Calculated properties

* InLi2 [Cmcm, no. 63]: DFT (r2SCAN) elastic constant (C11) 65.5 GPa, elastic constant (C12) 20.7 GPa, elastic constant (C13) -7.4 GPa, elastic constant (C22) 50.0 GPa, elastic constant (C23) 20.5 GPa, elastic constant (C33) 93.8 GPa
* Au2CaGeS2Se2 [C2, no. 5]: r²SCAN+rVV10 (remark: elastically unstable) elastic constant (C46) 4.4 GPa
* NiRuScZr [Pmmm, no. 47]: DFT (r2SCAN) elastic constant (C11) 255 GPa, elastic constant (C12) 108 GPa, elastic constant (C13) 102 GPa, elastic constant (C22) 247 GPa, elastic constant (C23) 111 GPa, elastic constant (C33) 228 GPa
* In2Ga4Al [Cmmm]: DFT (r2SCAN) elastic constant (C44) -0.3 GPa, elastic constant (C55) 0.3 GPa, elastic constant (C66) 9.0 GPa
* Ru2YZr [P4/mmm, no. 123]: DFT (r2SCAN) elastic constant (C11) 295 GPa, elastic constant (C12) 84.4 GPa, elastic constant (C13) 85.1 GPa, elastic constant (C33) 275 GPa, elastic constant (C44) 54.3 GPa, elastic constant (C66) 54.3 GPa
* AgBS2 [P21, no. 4]: DFT (r2SCAN) elastic constant (C44) 22.2 GPa, elastic constant (C55) 10.6 GPa, elastic constant (C66) 15.4 GPa, elastic constant (C15) -2.7 GPa, elastic constant (C25) 3.6 GPa, elastic constant (C35) 0.2 GPa
* La3Au2In4 [C2/m]: DFT (r2SCAN) elastic constant (C44) 38.8 GPa, elastic constant (C55) 32.9 GPa, elastic constant (C66) 38.1 GPa, elastic constant (C15) -7.1 GPa, elastic constant (C25) -8.5 GPa, elastic constant (C35) -12.6 GPa
* GeMnNb [P-62m, no. 189]: DFT (r2SCAN) elastic constant (C11) 260 GPa, elastic constant (C12) 82.3 GPa, elastic constant (C13) 116 GPa, elastic constant (C33) 224 GPa, elastic constant (C44) 119 GPa
* C11H14Ag2I3NS2 [P-1, no. 2]: r²SCAN+rVV10 elastic constant (C11) 21.0 GPa, elastic constant (C12) 9.9 GPa, elastic constant (C13) 9.1 GPa, elastic constant (C22) 17.8 GPa, elastic constant (C23) 9.8 GPa, elastic constant (C33) 24.1 GPa
* BCoTa [Pmmn, no. 59]: DFT (r2SCAN) elastic constant (C11) 460 GPa, elastic constant (C12) 194 GPa, elastic constant (C13) 224 GPa, elastic constant (C22) 508 GPa, elastic constant (C23) 136 GPa, elastic constant (C33) 484 GPa
* Ca3CoN3 [P63/m, no. 176]: DFT (r2SCAN) elastic constant (C11) 148 GPa, elastic constant (C12) 41.6 GPa, elastic constant (C13) 51.8 GPa, elastic constant (C33) 180 GPa, elastic constant (C44) 47.9 GPa
* C15 LaRu2: DFT (r2SCAN) (remark: elastically unstable) elastic constant (C11) 134 GPa, elastic constant (C12) 145 GPa, elastic constant (C44) 8.2 GPa
* BaBiCaLaO6 [P-1, no. 2]: DFT (r2SCAN) elastic constant (C44) 39.8 GPa, elastic constant (C55) 42.5 GPa, elastic constant (C66) 61.7 GPa, elastic constant (C14) 9.7 GPa, elastic constant (C15) -5.9 GPa, elastic constant (C16) 16.3 GPa
* CCo2GeLa2Sn [Cm, no. 8]: DFT (r2SCAN) elastic constant (C44) 28.5 GPa, elastic constant (C55) 38.5 GPa, elastic constant (C66) 32.6 GPa, elastic constant (C15) -19.9 GPa, elastic constant (C25) 1.6 GPa, elastic constant (C35) 2.9 GPa
* PdSb5Ti10 [I422, no. 97]: DFT (r2SCAN) elastic constant (C11) 243 GPa, elastic constant (C12) 101 GPa, elastic constant (C13) 66.9 GPa, elastic constant (C33) 229 GPa, elastic constant (C44) 50.7 GPa, elastic constant (C66) 84.4 GPa
* Ca3P14 [P21/c, no. 14]: DFT (r2SCAN) elastic constant (C11) 65.5 GPa, elastic constant (C12) 20.5 GPa, elastic constant (C13) 20.2 GPa, elastic constant (C22) 38.1 GPa, elastic constant (C23) 21.6 GPa, elastic constant (C33) 31.2 GPa
* TbIr2Ge2 [P4/nmm]: DFT (r2SCAN) elastic constant (C11) 238 GPa, elastic constant (C12) 143 GPa, elastic constant (C13) 143 GPa, elastic constant (C33) 260 GPa, elastic constant (C44) 55.2 GPa, elastic constant (C66) 53.8 GPa
* Ag2BaPd3 [P6/mmm, no. 191]: DFT (r2SCAN) elastic constant (C11) 132 GPa, elastic constant (C12) 63.3 GPa, elastic constant (C13) 66.5 GPa, elastic constant (C33) 187 GPa, elastic constant (C44) 39.2 GPa
* Ag4AuAl [Cmmm]: DFT (r2SCAN) elastic constant (C11) 137 GPa, elastic constant (C12) 95.4 GPa, elastic constant (C13) 118 GPa, elastic constant (C22) 141 GPa, elastic constant (C23) 99.4 GPa, elastic constant (C33) 139 GPa
* MnNi5Zn6 [Immm, no. 71]: DFT (r2SCAN) elastic constant (C44) 116 GPa, elastic constant (C55) 73.7 GPa, elastic constant (C66) 111 GPa
* Co2IrMo [Cmcm, no. 63]: DFT (r2SCAN) elastic constant (C11) 447 GPa, elastic constant (C12) 203 GPa, elastic constant (C13) 161 GPa, elastic constant (C22) 476 GPa, elastic constant (C23) 125 GPa, elastic constant (C33) 492 GPa
* MnS4Ti [P2/m, no. 10]: r²SCAN+rVV10 elastic constant (C44) 12.5 GPa, elastic constant (C55) 11.6 GPa, elastic constant (C66) 56.2 GPa, elastic constant (C15) -4.5 GPa, elastic constant (C25) 4.1 GPa, elastic constant (C35) -0.3 GPa
* C20H16N2O2 [P-1, no. 2]: r²SCAN+rVV10 elastic constant (C45) -1.0 GPa, elastic constant (C46) 6.9 GPa, elastic constant (C56) -5.8 GPa
* Cs4KLiFe2F12 [R-3m]: r²SCAN+U elastic constant (C11) 55.2 GPa, elastic constant (C12) 23.3 GPa, elastic constant (C13) 23.7 GPa, elastic constant (C33) 62.6 GPa, elastic constant (C44) 14.4 GPa, elastic constant (C14) -1.5 GPa